DFT results

According to r2SCAN+rVV10, ZrO2 in the antipolar Pbca structure with a cation-site Ti doping level of 37.5% (relaxed lattice parameters and positions (zero stress), one Zr20Ti12O64 SQS, no configurational averaging) has an effective coordination number of Ti of 6.4, a mean bond length of Ti of 2.029 Å, an effective coordination number of Zr of 6.8, a mean bond length of Zr of 2.133 Å, an effective coordination number of O of 3.3 and a mean bond length of O of 2.085 Å.

At the r2SCAN+rVV10 level, the perovskite polymorph of PbTiO3 (epitaxial (001) film, -2% in-plane biaxial strain, P4mm symmetry) (remark: not checked against measurements) shows an effective coordination number of Ti of 4.9, a largest displacement of Ti from its ideal site of 0.31 Å and a largest displacement of O from its ideal site of 0.02 Å.

At the r2SCAN+rVV10 level, Zr-doped Sr4Ti3O10 (Ruddlesden-Popper phase, 1 Ti replaced per 2 formula units) (sp. gr. C2/m, zero applied stress) (remark: not checked against measurements) shows an effective coordination number of Ti of 6, a largest displacement of Ti from its ideal site of 0.11 Å, a mean bond length of Zr of 2.067 Å, a shortest bond of Zr of 2.064 Å, an effective coordination number of Zr of 6 and a largest displacement of Zr from its ideal site of 0.00 Å.

At the r2SCAN+rVV10 level, rutile TiO2 with 4 Al for Ti and 2 O vacancies in 12 formula units (one quasi-random cell, stress-free, space group Pm) (remark: not checked against measurements) shows an effective coordination number of Ti of 5.5, a largest displacement of Ti from its ideal site of 0.45 Å and a largest displacement of O from its ideal site of 0.27 Å.

According to r2SCAN+rVV10, Al-substituted anatase TiO2 with 2 Al on the Ti sublattice and 1 vacancy on the O sublattice per 8 f.u. (lowest arrangement found, (101) film at 0% biaxial strain, space group P-1) (remark: not checked against measurements; the anatase cell is partly reconstructed; for one orientation of the dopants) has an effective coordination number of Ti of 5.4, a largest displacement of Ti from its ideal site of 0.50 Å and a largest displacement of O from its ideal site of 1.28 Å.

At the r2SCAN+rVV10 level, monoclinic P21/c Hf0.5Zr0.5O2 doped with 37.5% Ti on the cation sites (relaxed lattice parameters and positions (zero stress), one Ti12Hf10Zr10O64 SQS, no configurational averaging) shows an effective coordination number of Ti of 5.9, a mean bond length of Ti of 1.999 Å, an effective coordination number of Hf of 6.7, a mean bond length of Hf of 2.112 Å, an effective coordination number of Zr of 6.7 and a mean bond length of Zr of 2.123 Å.

According to r2SCAN+rVV10, monoclinic (P21/c) Hf0.5Zr0.5O2 with Ti on 18.8% of the cation sites (stress-free, one quasi-random Hf13Zr13Ti6O64 cell) has an effective coordination number of Ti of 5.7, a mean bond length of Ti of 1.998 Å, an effective coordination number of Hf of 6.7, a mean bond length of Hf of 2.121 Å, an effective coordination number of Zr of 6.7 and a mean bond length of Zr of 2.131 Å.

At the r2SCAN+rVV10 level, polar orthorhombic ZrO2 (space group 29) with a cation-site Ti fraction of 6.25% ((001) film, -1% biaxial strain, one Zr30Ti2O64 SQS) shows an effective coordination number of Ti of 6.1, a mean bond length of Ti of 2.019 Å, an effective coordination number of Zr of 6.8, a mean bond length of Zr of 2.137 Å, an effective coordination number of O of 3.4 and a mean bond length of O of 2.126 Å.

At the r2SCAN+rVV10 level, monoclinic (P21/c) HfO2 with Ti on 25% of the cation sites (stress-free, one quasi-random Hf24Ti8O64 cell) shows an effective coordination number of Ti of 6.0, a mean bond length of Ti of 2.007 Å, an effective coordination number of Hf of 6.7, a mean bond length of Hf of 2.116 Å, an effective coordination number of O of 3.3 and a mean bond length of O of 2.089 Å.

At the r2SCAN+rVV10 level, Ruddlesden-Popper Sr4Ti3O10 with 2 Al for Ti and 1 O vacancy in 2 formula units (lowest arrangement found, stress-free, space group Amm2) (remark: not checked against measurements) shows an effective coordination number of Ti of 5.9, a largest displacement of Ti from its ideal site of 0.08 Å, a mean bond length of Al of 1.852 Å, a shortest bond of Al of 1.770 Å, an effective coordination number of Al of 4.9 and a largest displacement of Al from its ideal site of 0.26 Å.

At the r2SCAN+rVV10 level, non-polar orthorhombic (Pbcn) HfO2 with Ti on 6.25% of the cation sites (clamped to the polar phase's (111) plane at +2% biaxial strain, in its own lowest orientation, one quasi-random Hf30Ti2O64 cell) shows an effective coordination number of Ti of 5.5, a mean bond length of Ti of 1.958 Å, an effective coordination number of Hf of 5.8, a mean bond length of Hf of 2.085 Å, an effective coordination number of O of 2.9 and a mean bond length of O of 2.075 Å.

At the r2SCAN+rVV10 level, perovskite SrTiO3 with 1 Ti replaced by Y and 1 O by F in a supercell of 8 formula units (lowest in energy of the arrangements tried, cell shape and volume relaxed, space group P1) (remark: not checked against measurements) shows an effective coordination number of Ti of 5.4, a largest displacement of Ti from its ideal site of 0.19 Å, a mean bond length of Y of 2.161 Å, a shortest bond of Y of 2.122 Å, an effective coordination number of Y of 6 and a largest displacement of Y from its ideal site of 0.07 Å.

At the r2SCAN+rVV10 level, perovskite SrTiO3 with 1 Ga for Ti and 1 interstitial H in 4 formula units (lowest arrangement found, stress-free, space group Pm) (remark: not checked against measurements) shows an effective coordination number of Ti of 5.7, a largest displacement of Ti from its ideal site of 0.21 Å, a mean bond length of Ga of 1.990 Å, a shortest bond of Ga of 1.935 Å, an effective coordination number of Ga of 5.9 and a largest displacement of Ga from its ideal site of 0.10 Å.

At the r2SCAN+rVV10 level, Sr-deficient perovskite SrTiO3 with 1 Sr-site vacancy and 1 Sr-site Ti per 4 f.u. (lowest in energy of the arrangements tried, cell shape and volume relaxed, space group P1) (remark: not checked against measurements) shows an effective coordination number of Ti of 4.7, a largest displacement of Ti from its ideal site of 1.43 Å and a largest displacement of O from its ideal site of 1.11 Å.

According to r2SCAN+rVV10, polar orthorhombic Hf0.5Zr0.5O2 (space group 29) with a cation-site Ti fraction of 6.25% ((111) film, -1% biaxial strain, one Hf15Zr15Ti2O64 SQS) has an effective coordination number of Ti of 6.1, a mean bond length of Ti of 2.020 Å, an effective coordination number of Hf of 6.8, a mean bond length of Hf of 2.124 Å, an effective coordination number of Zr of 6.8 and a mean bond length of Zr of 2.136 Å.

At the r2SCAN+rVV10 level, Ruddlesden-Popper-type Sr4Ti3O10 ((001) film at +3% biaxial strain, space group Aea2) (remark: not checked against measurements; the Ruddlesden-Popper cell can't hold tilts that may lower it) shows an effective coordination number of Ti of 5.4, a largest displacement of Ti from its ideal site of 0.18 Å and a largest displacement of O from its ideal site of 0.13 Å.

At the r2SCAN+rVV10 level, Al-doped rutile TiO2 with 2 Al replacing Ti and 1 O vacancy per 16 formula units (most energetically favorable configuration examined, (101) film with -1% biaxial misfit strain, symmetry P1) (remark: not checked against measurements; the rutile cell can't hold a distortion that may lower it; for one orientation of the dopants) shows an effective coordination number of Ti of 5.6, a largest displacement of Ti from its ideal site of 0.40 Å and a largest displacement of O from its ideal site of 0.19 Å.

At the r2SCAN+rVV10 level, tetragonal (P42/nmc) ZrO2 with Ti on 12.5% of the cation sites (clamped to the polar phase's (111) plane at 0% biaxial strain, in its own lowest orientation, one quasi-random Zr28Ti4O64 cell) (remark: the tetragonal cell is distorted, and is tetragonal only on average) shows an effective coordination number of Ti of 4.7, a mean bond length of Ti of 1.912 Å, an effective coordination number of Zr of 6.4, a mean bond length of Zr of 2.137 Å, an effective coordination number of O of 3.0 and a mean bond length of O of 2.101 Å.

At the r2SCAN+rVV10 level, perovskite SrTiO3 with 1 Ti replaced by Al and 1 O by F in a supercell of 8 formula units (lowest in energy of the arrangements tried, cell shape and volume relaxed, space group P1) (remark: not checked against measurements; its symmetry isn't settled) shows an effective coordination number of Ti of 5.9, a largest displacement of Ti from its ideal site of 0.18 Å, a mean bond length of Al of 1.907 Å, a shortest bond of Al of 1.868 Å, an effective coordination number of Al of 6 and a largest displacement of Al from its ideal site of 0.05 Å.

At the r2SCAN+rVV10 level, tetragonal (P42/nmc) Hf0.5Zr0.5O2 co-doped with Gd on 12.5% and Ti on 6.25% of the cation sites, with compensating vacancies on 3.12% of the O sites (relaxed lattice parameters and positions (zero stress), one Hf13Zr13Gd4Ti2O62 SQS, no configurational averaging) (remark: the tetragonal cell is distorted, and is tetragonal only on average) shows an effective coordination number of Ti of 4.6, a mean bond length of Ti of 1.909 Å, an effective coordination number of O of 3.3 and a mean bond length of O of 2.138 Å.

According to r2SCAN+rVV10, Sn-doped anatase TiO2 (4 Sn replacing Ti per 8 f.u.) (single SQS, zero stress, space group P2221) (remark: not checked against measurements) has an effective coordination number of Ti of 6, a largest displacement of Ti from its ideal site of 0.10 Å and a largest displacement of O from its ideal site of 0.15 Å.

According to r2SCAN+rVV10, non-polar orthorhombic HfO2 (space group Pbcn) doped with 12.5 cat.% Ti (relaxed lattice parameters and positions (zero stress), one Hf28Ti4O64 SQS, no configurational averaging) has an effective coordination number of Ti of 5.6, a mean bond length of Ti of 1.967 Å, an effective coordination number of Hf of 5.8, a mean bond length of Hf of 2.077 Å, an effective coordination number of O of 2.9 and a mean bond length of O of 2.060 Å.

According to r2SCAN+rVV10, Al-doped CaTiO3 perovskite with 1 Al on Ti sites and 1 interstitial hydrogen per 8 f.u. (lowest in energy of the arrangements tried, cell shape and volume relaxed, space group P1) (remark: not checked against measurements) has an effective coordination number of Ti of 5.9, a largest displacement of Ti from its ideal site of 0.21 Å, a mean bond length of Al of 1.916 Å, a shortest bond of Al of 1.857 Å, an effective coordination number of Al of 5.9 and a largest displacement of Al from its ideal site of 0.08 Å.

At the r2SCAN+rVV10 level, Mg-doped rutile TiO2 with 1 Mg replacing Ti and 1 O vacancy per 8 formula units (lowest-energy configuration found, (110) film under 0% biaxial strain, space group Cm) (remark: not checked against measurements; for one orientation of the dopants) shows an effective coordination number of Ti of 5.4, a largest displacement of Ti from its ideal site of 0.40 Å and a largest displacement of O from its ideal site of 0.19 Å.